Simulation summary

Pt in place of one Al atom 4.2 Å below the Al/Ru-terminated RuAl(110) surface by RPBE on rescaled rev-vdW-DF2 geometries (remark: the same calculation in rev-vdW-DF2 missed its lab check on pure metals) → reaction energy ΔE for host + Pt(s) → Pt-substituted host + Al(s) 1.67 eV
Mo in place of one Si atom 0.6 Å below the Si-terminated hexagonal MoSi2(10-11) surface by rev-vdW-DF2 (remark: this method missed its lab check on pure metals) → reaction energy ΔE for host + Mo(s) → Mo-substituted host + Si(s) 1.68 eV, E_seg (vs. equivalent site 4.5 Å deep, negative when this site is preferred) -0.57 eV
Al/Ni-terminated NiAl(110) with one Al atom 2.1 Å below the surface replaced by W by BEEF-vdW on rescaled rev-vdW-DF2 geometries (remark: the same calculation in rev-vdW-DF2 missed its lab check on pure metals) → reaction energy ΔE for host + W(s) → W-substituted host + Al(s) 2.06 eV, E_seg (vs. equivalent site 4.2 Å deep, negative when this site is preferred) -0.38 eV
W in place of one Si atom 3.5 Å below the Ni-terminated δ-Ni2Si(100) surface, axes b < a < c by r2SCAN+rVV10 on rescaled rev-vdW-DF2 geometries (remark: the same calculation in rev-vdW-DF2 missed its lab check on pure metals; the clean slab may be magnetic; metastable, as a structure with a displaced host atom lies lower) → reaction energy ΔE for host + W(s) → W-substituted host + Si(s) 2.96 eV